Computed values

formula; space group; case; method; remark; result
Li2Au5; C2/m; (100) surface, 4.7 Å film; DFT (PBEsol); -; calculated energy gap 0.00 eV
ZrTa2C3; Pmmn; (010) surface, 6.8 Å film; r2SCAN meta-GGA; doubtful: it includes the strain energy of another functional's geometry; surface energy 1.56 J/m²
Fe2CoNi; Cmcm; -; DFT (PBE); -; total magnetic moment per atom 1.97 μB/atom
Ge1 O16 Si6 Sn1; C2; -; PBE+D3(BJ); -; average electron effective mass 0.85 m_0
HfVSe4; P2/m; -; PBE+D3(BJ); -; formation enthalpy -0.96 eV per atom
Ge1 N4 O2 Ti3; P1; -; MACE-MPA-0 (machine-learned potential); -; formation enthalpy -1.56 eV per atom
zincblende iron mononitride; -; (110) slab, film 5.9 angstroms in thickness; SevenNet-0 (machine-learned potential); -; surface energy 1.08 J/m²
Al1 As2 Ga1; Cm; neutral As-site vacancy (V_As) (site 4 of 4), 36-atom supercell, elemental reference states; r2SCAN meta-GGA; doubtful: it includes the strain energy of another functional's geometry; formation energy E_f 3.99 eV
Cd3 Sc1; P63/mmc; (0001) slab, film 9.6 angstroms in thickness; r2SCAN meta-GGA; -; "mean nearest-neighbour distance 3.022 angstrom; film thickness t from the outermost nuclear positions 7.484 angstrom; separation of the closest pair of atoms 3.006 angstrom"
α-elemental tin; Fd-3m; (001) slab, 14.9 Å film with H-terminated surfaces; DFT-LDA; -; electron affinity 4.49 eV
Ag3 Cl4 Cu1; P-43m; Mg substitutional on Cu (Mg_Cu), substitution level 1/4; PET-OMat-S+D3(BJ) (machine-learned potential); -; substitutional energy -2.45 eV
Pb3 S1 Se2; Immm; neutral S self-interstitial (S_i), 30-atom supercell, elemental reference states; DFT (PBE); -; formation energy E_f 1.06 eV